DFT results

Within r²SCAN, cubic Mn3Co8Si5 [Pm-3m, cubic] is found to have an energy of formation of -0.5 eV/atom. Within r²SCAN, monoclinic W2CoIr3 [P2_1/m, monoclinic] is found to have an energy of formation of -0.2 eV/atom.